DFT results

- Mg5Zn3 (P6_3/mcm): r2SCAN bare Drude plasma energy 5.15 eV, lowest of the three principal unscreened plasma energies 5.03 eV, lowest plasmon excitation energy 11.60 eV, localized surface plasmon resonance quality factor −ε1/ε2 at 633 nm 2.0, solar absorptivity of the opaque material 14 %, daylight transmittance of a 10 nm film 18 %
- CsRb4I5 (R-3m): r2SCAN+rVV10 minimum rubidium–iodine bond distance d_min 3.66 angstrom, minimum cesium–iodine bond distance d_min 3.81 angstrom